Q: What does DFT-LDA give for AlB5Sb5As (space group #6)?
A: The volume is 18.2 A^3/atom.

Q: What does r²SCAN give for HgGa2S2Se2 (space group #5) (at a pressure of 3 GPa) (remark: doubtful: two programs disagree under PBEsol)?
A: The min. Ga–1NN distance is 2.269 Å.

Q: What does PBEsol+D3(BJ) give for RbBrF2 (space group #166) (remark: without LO-TO splitting)?
A: The top zone-centre optical mode is 464 1/cm.

Task: estimate the MACE-MPA-0 (machine-learned potential) result for BeMgSe2 (space group P-4m2).
Answer: volume 22.0 A^3/atom